DFT results

At the HSE06 level, Co2NiAu6Ga6 (R3) (remark: doubtful: it includes the strain energy of another functional's geometry) shows a ΔE_mix vs. P3m1 CoAu2Ga2 and P3m1 NiAu2Ga2 of 167.9 meV per atom.